Simulation summary

Within r2SCAN meta-GGA, an O atom (bonded to 4 In; 2.80 Å from the defect) at an O vacancy (charge +2; the missing O was bonded to 3 In and 1 Zn; nearest metals Zn at 2.5 Å, In at 2.6 Å, In at 2.7 Å, In at 2.7 Å and In at 3.0 Å) in amorphous In-Zn oxide (In:Zn = 5:1) (remark: not checked against measurements; a learned potential made the glass; without the cell's charged background, about 0.2 eV higher per unit of positive charge; with the core hole its sign may differ) is found to have an initial-state O 1s binding-energy shift (relative to its element's mean in the defect-free film) of 1.19 eV and an initial-state O 1s binding-energy shift (relative to the same atom without the defect) of 0.58 eV.

Within r2SCAN meta-GGA, an O atom (bonded to 2 In and 1 Ga; 3.48 Å from the defect) at an O vacancy (charge 0; the missing O was bonded to 2 In and 2 Zn; nearest metals Zn at 1.7 Å, In at 2.0 Å, Zn at 2.3 Å, In at 2.5 Å and In at 3.2 Å) in a-InGaZnO (In:Ga:Zn = 3:1:2) (remark: not checked against measurements; a learned potential made the glass; it may ionize in a larger cell; with the core hole its sign may differ) is found to have an initial-state O 1s binding-energy shift (relative to its element's mean in the defect-free film) of -0.32 eV and an initial-state O 1s binding-energy shift (relative to the same atom without the defect) of -0.05 eV.

Within r2SCAN meta-GGA, an O atom (bonded to 4 In; 2.80 Å from the defect) at interstitial H (charge -1; as H on metal; nearest metals In at 1.8 Å, In at 2.2 Å, Ga at 2.6 Å, In at 2.8 Å and In at 3.4 Å) in a-InGaZnO (In:Ga:Zn = 3:1:1) (remark: not checked against measurements; a learned potential made the glass; usually not the lowest form at this charge; includes a lasting rearrangement of the glass; without the cell's charged background, about 0.2 eV higher per unit of positive charge; with the core hole its sign may differ) is found to have an initial-state O 1s binding-energy shift (relative to its element's mean in the defect-free film) of 0.46 eV and an initial-state O 1s binding-energy shift (relative to the same atom without the defect) of 0.21 eV.

Within r2SCAN meta-GGA, an O atom (bonded to 1 In, 1 Ga and 1 Zn; 2.85 Å from the defect) at an O vacancy holding two H (charge 0; as two H on metals; the missing O was bonded to 1 In and 3 Zn; nearest metals Zn at 1.9 Å, Zn at 2.1 Å, Zn at 2.3 Å, In at 2.6 Å and Zn at 3.1 Å) in a-InGaZnO (In:Ga:Zn = 1:1:4) (remark: not checked against measurements; a learned potential made the glass; with the core hole its sign may differ) is found to have an initial-state O 1s binding-energy shift (relative to its element's mean in the defect-free film) of 0.51 eV and an initial-state O 1s binding-energy shift (relative to the same atom without the defect) of 0.12 eV.

An O atom (bonded to 1 In and 3 Ga; 2.94 Å from the defect) at interstitial H (charge -1; as H on metal; nearest metals Zn at 1.6 Å, In at 1.9 Å, Zn at 2.9 Å, In at 3.1 Å and Ga at 3.2 Å) in non-crystalline InGaZnO₄ formed by cooling at 270 kelvin per picosecond was studied in r2SCAN meta-GGA (remark: not checked against measurements; a learned potential made the glass; usually not the lowest form at this charge; without the cell's charged background, about 0.2 eV higher per unit of positive charge; with the core hole its sign may differ), where its initial-state O 1s binding-energy shift (relative to its element's mean in the defect-free film) equals -0.04 eV and its initial-state O 1s binding-energy shift (relative to the same atom without the defect) equals -0.01 eV.

Within r2SCAN meta-GGA, an O atom (bonded to 4 In; 2.59 Å from the defect) at interstitial H (charge -1; as H on metal; nearest metals In at 1.9 Å, In at 2.0 Å, In at 2.9 Å, In at 3.0 Å and In at 3.2 Å) in amorphous In₂O₃ (remark: not checked against measurements; a learned potential made the glass; usually not the lowest form at this charge; without the cell's charged background, about 0.2 eV higher per unit of positive charge; with the core hole its sign may differ) is found to have an initial-state O 1s binding-energy shift (relative to its element's mean in the defect-free film) of 0.08 eV and an initial-state O 1s binding-energy shift (relative to the same atom without the defect) of -0.25 eV.

An O atom (bonded to 4 Zn; 2.62 Å from the defect) at an O vacancy (charge +2; the missing O was bonded to 4 Zn; nearest metals Zn at 1.7 Å, Zn at 2.1 Å, Zn at 2.9 Å, Zn at 2.9 Å and Zn at 3.0 Å) in amorphous In-Zn mixed oxide with a molar In-to-Zn ratio of 1:5 was studied in r2SCAN meta-GGA (remark: not checked against measurements; a learned potential made the glass; without the cell's charged background, about 0.2 eV higher per unit of positive charge; with the core hole its sign may differ), where its initial-state O 1s binding-energy shift (relative to its element's mean in the defect-free film) equals 0.04 eV and its initial-state O 1s binding-energy shift (relative to the same atom without the defect) equals 0.05 eV.

An O atom (neighbours Ga at 1.88 Å (which has 5 O), In at 2.18 Å (5 O), In at 2.31 Å (7 O); 2.91 Å from the defect) at an O vacancy holding two H (charge 0; as two H on metals; the missing O was bonded to 3 In and 1 Zn; nearest metals In at 2.1 Å, In at 2.2 Å, Zn at 2.3 Å, In at 3.1 Å and In at 3.2 Å) in a-InGaZnO (In:Ga:Zn = 10:1:1) was studied in r2SCAN meta-GGA (remark: not checked against measurements; a learned potential made the glass; with the core hole its sign may differ), where its initial-state O 1s binding-energy shift (relative to its element's mean in the defect-free film) equals -0.58 eV and its initial-state O 1s binding-energy shift (relative to the same atom without the defect) equals -0.89 eV.

Within r2SCAN meta-GGA, an O atom (of a hydroxyl; neighbours Zn at 1.97 Å (which has 4 O), Zn at 1.98 Å (4 O), Zn at 2.26 Å (4 O); H at 0.973 Å; 0.97 Å from the defect) at interstitial H (charge -1; as a hydroxyl; nearest metals Zn at 2.5 Å, Ga at 2.6 Å, Zn at 2.6 Å, Zn at 2.6 Å and Zn at 2.6 Å) in amorphous Ga-Zn mixed oxide with a molar Ga-to-Zn ratio of 1:1 (remark: not checked against measurements; a learned potential made the glass; it may ionize in a larger cell; metals trap two of the electrons, and in HSE06 such forms are almost never as stable as charge +1; includes a lasting rearrangement of the glass; without the cell's charged background, about 0.2 eV higher per unit of positive charge; with the core hole its sign may differ) is found to have an initial-state O 1s binding-energy shift (relative to its element's mean in the defect-free film) of 0.69 eV and an initial-state O 1s binding-energy shift (relative to the same atom without the defect) of 0.50 eV.

An O atom (bonded to 3 Ga; 2.77 Å from the defect) (the higher in shift of 2 such) at an O vacancy holding one H (charge +1; as H on metal; the missing O was bonded to 4 Ga; nearest metals Ga at 1.8 Å, Ga at 2.1 Å, Ga at 2.2 Å, Ga at 2.3 Å and Ga at 3.4 Å) in amorphous Ga2O3 was studied in r2SCAN meta-GGA (remark: not checked against measurements; a learned potential made the glass; without the cell's charged background, about 0.2 eV higher per unit of positive charge; with the core hole its sign may differ), where its initial-state O 1s binding-energy shift (relative to its element's mean in the defect-free film) equals 0.31 eV and its initial-state O 1s binding-energy shift (relative to the same atom without the defect) equals 0.27 eV.

An O atom (bonded to 1 In and 3 Zn; 2.92 Å from the defect) at an O vacancy holding one H (charge +1; as H on metal; the missing O was bonded to 1 In, 1 Ga and 2 Zn; nearest metals Zn at 1.9 Å, In at 2.0 Å, Ga at 2.9 Å, Zn at 3.5 Å and Zn at 3.6 Å) in a-InGaZnO (In:Ga:Zn = 5:1:6) was studied in r2SCAN meta-GGA (remark: not checked against measurements; a learned potential made the glass; includes a lasting rearrangement of the glass; without the cell's charged background, about 0.2 eV higher per unit of positive charge; with the core hole its sign may differ), where its initial-state O 1s binding-energy shift (relative to its element's mean in the defect-free film) equals 0.06 eV and its initial-state O 1s binding-energy shift (relative to the same atom without the defect) equals 0.07 eV.

An O atom (bonded to 2 Ga and 1 Zn; 2.88 Å from the defect) at an O vacancy holding one H (charge +1; as H on metal; the missing O was bonded to 3 Ga; nearest metals Ga at 1.7 Å, Ga at 2.0 Å, Ga at 2.2 Å, Ga at 3.5 Å and Ga at 3.5 Å) in a-InGaZnO (In:Ga:Zn = 1:3:2) was studied in r2SCAN meta-GGA (remark: not checked against measurements; a learned potential made the glass; without the cell's charged background, about 0.2 eV higher per unit of positive charge; with the core hole its sign may differ), where its initial-state O 1s binding-energy shift (relative to its element's mean in the defect-free film) equals 0.12 eV and its initial-state O 1s binding-energy shift (relative to the same atom without the defect) equals 0.39 eV.

An O atom (bonded to 1 In, 1 Ga and 2 Zn; 2.70 Å from the defect) at interstitial H (charge +1; as a hydroxyl; nearest metals Zn at 2.2 Å, Zn at 2.4 Å, Zn at 2.5 Å, Ga at 2.5 Å and In at 2.7 Å) in a-InGaZnO (In:Ga:Zn = 1:1:2) was studied in r2SCAN meta-GGA (remark: not checked against measurements; a learned potential made the glass; without the cell's charged background, about 0.2 eV higher per unit of positive charge; with the core hole its sign may differ), where its initial-state O 1s binding-energy shift (relative to its element's mean in the defect-free film) equals 0.34 eV and its initial-state O 1s binding-energy shift (relative to the same atom without the defect) equals 0.27 eV.

Within r2SCAN meta-GGA, an O atom (bonded to 2 Ga and 1 Zn; to 1 In, 2 Ga and 1 Zn without the defect; 3.99 Å from the defect) at interstitial H (charge +1; as a hydroxyl; nearest metals Ga at 2.2 Å, Ga at 2.5 Å, Ga at 2.7 Å, In at 2.8 Å and Ga at 3.3 Å) in amorphous In-Ga-Zn oxide (In:Ga:Zn = 2:2:1) (remark: not checked against measurements; a learned potential made the glass; without the cell's charged background, about 0.2 eV higher per unit of positive charge; with the core hole its sign may differ) is found to have an initial-state O 1s binding-energy shift (relative to its element's mean in the defect-free film) of -0.15 eV and an initial-state O 1s binding-energy shift (relative to the same atom without the defect) of -0.08 eV.

An O atom (neighbours In at 2.09 Å (which has 5 O), In at 2.13 Å (4 O), In at 2.29 Å (6 O), In at 2.30 Å (6 O); 2.55 Å from the defect) at an O vacancy (charge +2; the missing O was bonded to 3 In; nearest metals In at 2.2 Å, In at 2.5 Å, Ga at 2.7 Å, Zn at 2.7 Å and Zn at 2.8 Å) in amorphous In-Ga-Zn oxide (In:Ga:Zn = 2:1:1) was studied in r2SCAN meta-GGA (remark: not checked against measurements; a learned potential made the glass; includes a lasting rearrangement of the glass; without the cell's charged background, about 0.2 eV higher per unit of positive charge; with the core hole its sign may differ), where its initial-state O 1s binding-energy shift (relative to its element's mean in the defect-free film) equals 0.92 eV and its initial-state O 1s binding-energy shift (relative to the same atom without the defect) equals 0.65 eV.

Within r2SCAN meta-GGA, an O atom (bonded to 3 Zn; 3.37 Å from the defect) at an O vacancy (charge +2; the missing O was bonded to 2 Ga and 2 Zn; nearest metals Zn at 2.4 Å, Ga at 2.4 Å, Zn at 2.5 Å, Ga at 3.0 Å and Zn at 3.1 Å) in amorphous In-Ga-Zn oxide (In:Ga:Zn = 1:3:6) (remark: not checked against measurements; a learned potential made the glass; without the cell's charged background, about 0.2 eV higher per unit of positive charge; with the core hole its sign may differ) is found to have an initial-state O 1s binding-energy shift (relative to its element's mean in the defect-free film) of -0.55 eV and an initial-state O 1s binding-energy shift (relative to the same atom without the defect) of 0.14 eV.

An O atom (neighbours Ga at 1.80 Å (which has 4 O), In at 2.14 Å (6 O), In at 2.15 Å (5 O)) in a-InGaZnO (In:Ga:Zn = 1:2:1) (pristine, quenched model 1) was studied in r2SCAN meta-GGA (remark: not checked against measurements; a learned potential made the glass), where its initial-state O 1s binding-energy shift (relative to its element's mean in the defect-free film) equals -0.38 eV.

Within r2SCAN meta-GGA, an O atom (bonded to 4 In; 2.73 Å from the defect) at an O vacancy holding two H (charge +2; as one H on metal and a hydroxyl; the missing O was bonded to 2 In and 2 Zn; nearest metals Zn at 2.0 Å, In at 2.1 Å, In at 2.6 Å, Zn at 3.0 Å and Zn at 3.0 Å) in amorphous In-Zn oxide (In:Zn = 1:2) (remark: not checked against measurements; a learned potential made the glass; without the cell's charged background, about 0.2 eV higher per unit of positive charge; with the core hole its sign may differ) is found to have an initial-state O 1s binding-energy shift (relative to its element's mean in the defect-free film) of -0.08 eV and an initial-state O 1s binding-energy shift (relative to the same atom without the defect) of 0.36 eV.

An O atom (of a hydroxyl; neighbours Ga at 1.91 Å (which has 5 O), Ga at 2.08 Å (5 O), In at 2.52 Å (6 O); H at 0.978 Å; 0.98 Å from the defect) at interstitial H (charge +1; as a hydroxyl; nearest metals Ga at 2.4 Å, In at 2.4 Å, Ga at 2.6 Å, Ga at 2.6 Å and In at 2.8 Å) in amorphous In-Ga mixed oxide with a molar In-to-Ga ratio of 2:1 was studied in r2SCAN meta-GGA (remark: not checked against measurements; a learned potential made the glass; includes a lasting rearrangement of the glass; without the cell's charged background, about 0.2 eV higher per unit of positive charge; with the core hole its sign may differ), where its initial-state O 1s binding-energy shift (relative to its element's mean in the defect-free film) equals 1.08 eV and its initial-state O 1s binding-energy shift (relative to the same atom without the defect) equals 0.93 eV.

An O atom (bonded to 2 In and 2 Ga; 3.54 Å from the defect) at an O vacancy holding one H (charge -1; as H on metal; the missing O was bonded to 3 In and 1 Ga; nearest metals In at 2.0 Å, Ga at 2.1 Å, In at 2.2 Å, In at 2.4 Å and Ga at 3.2 Å) in amorphous In-Ga mixed oxide with a molar In-to-Ga ratio of 1:1 was studied in r2SCAN meta-GGA (remark: not checked against measurements; a learned potential made the glass; it may ionize in a larger cell; metals trap two of the electrons, and in HSE06 such forms are almost never as stable as charge +1; without the cell's charged background, about 0.2 eV higher per unit of positive charge; with the core hole its sign may differ), where its initial-state O 1s binding-energy shift (relative to its element's mean in the defect-free film) equals 0.01 eV and its initial-state O 1s binding-energy shift (relative to the same atom without the defect) equals -0.17 eV.

Within r2SCAN meta-GGA, an O atom (bonded to 1 In and 2 Zn; 1.83 Å from the defect) at interstitial H (charge +1; as a hydroxyl; nearest metals Zn at 2.3 Å, In at 2.7 Å, Zn at 2.7 Å, Zn at 2.8 Å and In at 2.8 Å) in amorphous In-Zn mixed oxide with a molar In-to-Zn ratio of 1:3 (remark: not checked against measurements; a learned potential made the glass; without the cell's charged background, about 0.2 eV higher per unit of positive charge; with the core hole its sign may differ) is found to have an initial-state O 1s binding-energy shift (relative to its element's mean in the defect-free film) of 0.14 eV and an initial-state O 1s binding-energy shift (relative to the same atom without the defect) of 0.32 eV.

An O atom (bonded to 3 In; 3.26 Å from the defect) at an O vacancy holding one H (charge +1; as H on metal; the missing O was bonded to 1 In and 2 Ga; nearest metals Ga at 2.1 Å, In at 2.3 Å, Ga at 2.7 Å, Ga at 3.3 Å and In at 3.5 Å) in amorphous In-Ga mixed oxide with a molar In-to-Ga ratio of 3:1 was studied in r2SCAN meta-GGA (remark: not checked against measurements; a learned potential made the glass; without the cell's charged background, about 0.2 eV higher per unit of positive charge; with the core hole its sign may differ), where its initial-state O 1s binding-energy shift (relative to its element's mean in the defect-free film) equals -0.04 eV and its initial-state O 1s binding-energy shift (relative to the same atom without the defect) equals 0.16 eV.